DFT results

| compound | space group | system | method | remark | result |
|---|---|---|---|---|---|
| slab model of the monoclinic HfO₂ (011) surface (P21/c, free-standing, 8 cation layers) | - | clean film held at +1.5% biaxial lattice strain | r2SCAN+rVV10 | not checked against measurements | avg. cation Bader charge, cation layer no. 1 from surface, avg. of both faces 2.59 e; avg. cation Bader charge, cation layer no. 2 from surface, avg. of both faces 2.64 e; avg. cation Bader charge, cation layer no. 3 from surface, avg. of both faces 2.66 e; avg. cation Bader charge, cation layer no. 4 from surface, avg. of both faces 2.66 e |
| H-covered 4H-SiC(000-1) | - | reaction H(g) + H* → H2(g) (abstraction by a radical) at a surface C atom, 0.98 nm² cell | transition-state theory on RPBE//r2SCAN+rVV10 | r2SCAN+rVV10 missed its lab check on barriers | lg(r/s⁻¹) per free surface site, gas → TS, 1 Torr, 1100 °C 5.4 |
| cubic CaF₂ | Fm3̄m | arsenic interstitial defect (Asᵢ), at the energy minimum of the migration path | r²SCAN | a rival form or path lies close; not checked against measurements | relaxation volume in charge state -1 with the Fermi level at the valence band maximum 37.4 Å3; charge-state -1 relaxation volume, Fermi level pinned to the conduction band edge 26.6 Å3 |
| the reaction CHCCHCCH* → CHCCH* + CHC* on Al-terminated RuAl(100) | - | - | RPBE//rev-vdW-DF2 | no saddle was found on the path | maximum energy along the proposed reaction path, relative to the adsorbed reactant 1.77 eV |
| AlN(0001) with 3/4 ML NH₂ and 1/4 ML NH₃ on the top-layer Al atoms | - | reaction N-H* + Ru(tmm)(CO)3 → N-Ru(CO)3(tmm·H)* (with one of the surface's NH2 pulled off it and onto the Ru in the product's settled form, so that the unit has no bond to the surface; Ru(tmm)(CO)3 = tricarbonyl(trimethylenemethane)ruthenium), lateral cell area 1.00 nm², under 10 Pa of gas | transition-state theory on ωB97M-V//r2SCAN+rVV10 | r2SCAN+rVV10 missed its lab check on sticking probabilities; a lower path may exist; other bonds change too; the polar slab has an unscreened field; with estimated vibrations | base-10 logarithm of the unimolecular rate constant from the adsorbed state in s⁻¹ at 250 °C -12.8 |
| adsorbate-free CoSi₂(111) cut to expose an intact Si-Co-Si sandwich layer | - | Si atom (in C8H21N2Si; bonded to H and 2 N, and to Co of the surface) of reacted SiH2(NHtBu)2 (split into C8H21N2Si (on Co and Si) and H (on Co and Si)), 0.91 nm⁻² coverage | r2SCAN on r2SCAN+rVV10 geometries | other products may be lower | Bader charge on Si in the ground state 2.19 e; final-state partial charge on Si from Bader analysis, including the charge of the core hole 1.57 e; Bader electrons gained by the adsorbate upon core-hole creation (overestimates the charge transfer) 0.96 |
| gold cluster (n = 5) on a monolayer WSe₂ support | - | prior to any reaction with the substrate | rev-vdW-DF2 | the same calculation in r2SCAN+rVV10 missed its lab check; the program warned about an electronic state; the flat form isn't level | energy of the heaped or upright form less the flat-lying form -0.10 eV |
| gas-phase reaction Zn(dmamp)2 → Zn(dmamp) + dmamp | - | dmamp: 1-dimethylamino-2-methyl-2-propoxo | PBE0-D3(BJ) | not checked against measurements | bond strength as the dissociation enthalpy at T = 298 K 388.7 kJ mol⁻¹; reaction entropy at a temperature of 298 K and a pressure of 1 bar 232 J/(mol K) |
| the gas-phase reaction Al(CH3CH(CH3)O)(CH3)2 + Si(NH2)(OSiH3)3 → Al(CH3)2(NH2) + Si(OSiH3)3(OCH(CH3)2) | - | second reactant: a molecular model of an amino group on oxide; surface modeled: silicon oxynitride | PBE0-D3(BJ)//ωB97X-D3(BJ) | not checked against measurements | singlet TS enthalpy at 298 K with respect to the isolated reactants (step 1 of 2) -97.5 kJ mol⁻¹ |
| beta-Si3N4 | P63/m | Si on N's site, charge +2, spin 1/2, on the N site with 3 Si at a mean 1.73 Å, about C1 symmetry, nucleus: Si with 4 N at 1.71 to 1.87 Å, 2.91 Å from the atom with the most spin | HSE | - | integrated spin magnetization in the atom's Voronoi volume 0.006 electrons; net s-electron spin within the atom's projector augmented-wave sphere 0.001 electrons; integrated p spin density inside the atomic PAW sphere 0.002 electrons |
| AlP | F-43m | perfect screw dislocation, Burgers vector 1/2⟨110⟩, line along ⟨110⟩, core structure: shuffle set, in the middle of a six-membered ring, dipole array with cores 19 Å apart | r²SCAN | the same calculation in HSE06 missed its lab check | HOMO position above bulk Ev, bulk bandgap 1.92 eV 0.26 eV; LUMO energy above the bulk valence-band edge, with a bulk bandgap of 1.92 eV 1.81 eV |
| amorphous Al2O3 with 7.2 OH per nm² | - | MoCl5 adsorbed on a full inhibitor layer of 1-octanethiol (bound by OctSH + OH* → C8H17S* + H2O; 4.5 per nm²), less one molecule per cell,, 1.11 nm² cell | transition-state theory on optB88-vdW//r2SCAN+rVV10 | not checked against measurements; one patch of a glass that a learned potential made; the slab has a lower form; with estimated vibrations | Arrhenius activation energy for molecular desorption (400 °C) 1.22 eV; log10 of the molecular desorption rate constant in s⁻¹ at 250 °C 7.7; log10 of the molecular desorption rate constant in s⁻¹ at 400 °C 10.3; log10 of the molecular desorption rate constant in s⁻¹ at 550 °C 11.9 |
| cubic CoSi | P2₁3 | freestanding NW (wire axis ∥ [100], D = 1.08 nm), wire stoichiometry Co₁₉Si₁₉, 38 atoms in the 1D unit cell | RPBE on rescaled r2SCAN geometries | this method missed its lab check on elements' work functions | electron work function 4.54 eV |
| zinc-blende ZnSe | F-43m | interstitial O | r2SCAN with HSE06 band edges | a lower state may be missing; the host's gap may be too narrow | (0/−2) defect level above the top of the valence band 1.56 eV; (0/−2) defect level below the bottom of the conduction band 0.86 eV |
| low-density a-InGaZnO₄ (ρ = 5.24 g/cm³) | - | O atom (bonded to 2 In and 1 Ga; 2.85 Å from the defect) at an O vacancy holding one H (charge +1; as H on metal; the missing O was bonded to 2 In and 1 Ga; nearest metals Ga at 1.8 Å, In at 2.3 Å, In at 2.4 Å, Ga at 3.3 Å and In at 3.4 Å) | HSE06 on r2SCAN geometries | such values missed their lab check; a learned potential made the glass | electric quadrupole coupling constant C_Q of the O-17 nucleus 5.26 MHz |
| polar orthorhombic (Pca21) Hf₀.₅Zr₀.₅O₂ with Gd on 6.25% of the cation sites and Ta on 6.25% of the cation sites | - | cell relaxed to zero stress, single Hf₁₄Zr₁₄Gd₂Ta₂O₆₄ SQS, all units switched together via the tetragonal structure | LDA | not checked against measurements; probably an upper bound | energy barrier for polarization reversal 43.1 meV per formula unit |
| diamond cubic Si | Fd3̄m | pair made of an antimony substitutional and a zinc substitutional (SbSi–ZnSi), charge 0, spin 1/2, about Cs symmetry, nucleus: Si with 1 Zn at 2.32 Å and 3 Si at 2.33 to 2.34 Å, 4.01 Å from the atom with the most spin | DD-PBE0 on HSE06 geometries | probably depends on the cell's size | integrated spin magnetization in the atom's Voronoi volume 0.007 electrons |
| amorphous In-Ga-Zn oxide (In:Ga:Zn = 1:3:2) | - | Ga atom (bonded to 4 O; 3.56 Å from the defect) at an O vacancy (charge 0; the missing O was bonded to 1 In, 1 Ga and 1 Zn; nearest metals Zn at 1.7 Å, In at 2.0 Å, Ga at 2.6 Å, Zn at 3.2 Å and Ga at 3.6 Å) | r²SCAN | such values missed their lab check; a learned potential made the glass | C_Q(⁷¹Ga) 15.6 MHz; EFG asymmetry parameter η 0.56 |
| the aqueous equilibrium [Ru(H2O)6]³⁺ + C4H2O4²⁻ ⇌ [Ru(C4H3O4)(OH)(H2O)4]⁺ + H2O | - | ligand, in any protonation state: maleate | LC-ωPBE-D3(BJ)/SMD//B3LYP-D4 with no outer waters | the same calculation in ωB97M-V/SMD missed its lab check; the method's mean absolute error on like measurements is 8.8 log units | log10 of the stability constant at 25 °C 23.4 |
| the reaction AlCpCl* → AlCl* + (Cp)* on Al/Rh-terminated RhAl(110) | - | - | harmonic transition-state theory on RPBE//rev-vdW-DF2 | - | log10 of the forward rate constant in s⁻¹ at 200 °C 11.3; log10 of the forward rate constant in s⁻¹ at 300 °C 11.7; log10 of the forward rate constant in s⁻¹ at 400 °C 12.0; log10 of the site-normalized backward rate constant in s⁻¹ at unit coverages, 300 °C 9.6 |
| amorphous In-Zn oxide (In:Zn = 1:1) | - | Zn atom (bonded to 4 O; 3.97 Å from the defect) at an O vacancy (charge +2; the missing O was bonded to 4 In; nearest metals In at 2.1 Å, In at 2.3 Å, In at 2.3 Å, In at 2.6 Å and Zn at 3.0 Å) | LAK on r2SCAN geometries | such values missed their lab check; a learned potential made the glass | ⁶⁷Zn NMR quadrupolar coupling parameter C_Q -7.9 MHz |
| indium-doped wurtzite AlN (8.33% of cation sites) | - | (0001) film, biaxial strain ε = 0%, one Al₄₄In₄N₄₈ quasirandom cell, no domain walls | r²SCAN | the same calculation in r2SCAN+rVV10 missed its lab check | piezoelectric charge constant d33,f of a clamped film, perpendicular to the film plane 3.76 pm/V |
| bare ruthenium(0001) | - | bis(tert-butylimido)bis(dimethylamido)molybdenum adsorbed, lateral cell area: 1.57 nm² | r2SCAN+rVV10 | - | minimum interatomic distance between N of the adsorbed molecule and Ru of the substrate surface 2.13 angstrom; minimum interatomic distance between Mo of the adsorbed molecule and Ru of the substrate surface 2.86 angstrom; maximum adsorption-induced Mo–N bond stretching in the molecule 6 %; net Bader charge of the adsorbed molecule -0.20 e |
| reaction Al(Me-amd)(C2H5)2* → Al(Me-amd)(C2H5)* + C2H5* on Al-terminated θ-CuAl2(001) | - | Me-amd: N,N'-dimethylacetamidinate | rev-vdW-DF2 | this method puts whole depositions too far uphill | reaction energy at infinite separation of the adsorbed species -0.22 eV |
| gas-phase dissociative ionization e⁻ + AlMe2(SH) → AlMe2⁺ + SH + 2 e⁻ | - | - | r2SCAN-D4//ωB97X-D3(BJ) | not checked against measurements | reaction threshold energy from thermochemistry at 0 K 10.34 eV |
| gadolinium-doped wurtzite GaN (16.7% of cation sites) | - | (0001) film, εxx = εyy = 0%, single SQS cell (Ga₄₀Gd₈N₄₈) | LDA | not checked against measurements | unit-cell parameter a 3.262 angstrom; unit-cell dimension along the c axis 5.222 angstrom |
| gaseous C2F5CH2OH | - | name: 2,2,3,3,3-pentafluoro-1-propanol | binary-encounter-Bethe (BEB) theory on Hartree-Fock orbitals with an ωB97M-V threshold | not checked against measurements | position of the maximum in the electron ionisation cross-section 116 eV |
| α-cristobalite SiO₂ (101) with silanol number αOH = 4.9 nm⁻² (single silanols) | - | N atom (in C9H23HfN3; bonded to 2 C and Hf) of the adsorbed product of the step O-Hf(NEtMe)3* + H → O-Hf(NEtMe)2(NMeCHMe)* + H2 (earlier: Hf(NEtMe)4 binds at O-H and loses NEtMe as HNEtMe), 0.61 nm⁻² coverage | r2SCAN ΔSCF on r2SCAN+rVV10 geometries | its lab check passed, but had no case like this; the product may have lower forms | N 1s binding energy (referenced to the vacuum level of the adsorbate-free surface, calibrated to one measured line) 402.64 eV |
| Hf-site-substituted SrHfO₃ in the perovskite structure (1 Si per 8 f.u.) | - | fully relaxed, space group R3̄ | LDA | not checked against measurements | theoretical E_gap 4.0 eV |
| otherwise H-saturated Si(110) | - | reaction Cl* + H* → HCl(g) (recombinative desorption) at two bonded surface atoms (Si-Cl and Ge-H), 1.25 nm² slab cell | transition-state theory on HSE06-D3(BJ)//r2SCAN+rVV10 with a ωB97M-V cluster correction | r2SCAN+rVV10 missed its lab check on barriers; the products lie above the transition state | log10 of k in 1/s for the activated step at a temperature of 400 °C -5.3; log10 of k in 1/s for the activated step at a temperature of 600 °C -1.0; log10 of k in 1/s for the activated step at a temperature of 800 °C 1.7; log10 of k in 1/s for the activated step at a temperature of 1000 °C 3.6 |
| gaseous Mo(O)Et⁺ | - | singlet, rearranged, cation of: ethyloxomolybdenum | r2SCAN-D4//ωB97X-D3(BJ) | a ground state's spin is unsure | electronic energy of the triplet state with respect to the singlet state -0.10 eV |
| flat, clean (010) facet of MnP-structured NiSi | - | simulation cell covering 114 Å² of surface | r²SCAN | not checked against measurements | k∥-conserving fraction of electron reflection 1; R_inter (fraction of electrons reflected into another band) 0.20 |